| crystal | functional | computed least direct gap [eV] |
|---|---|---|
| half-Heusler YNiBi | HSE06 | 1.24 |